Simulation summary

| formula | symmetry | method | remark | energy relative to the P-62m structure [meV/atom] |
|---|---|---|---|---|
| half-Heusler ScAuSn | F4̄3m | HSEsol | doubtful: it includes the strain energy of another functional's geometry | -184.1 |
| AgZn₅ | F4̄3m | HSE12s | doubtful | 60.11 |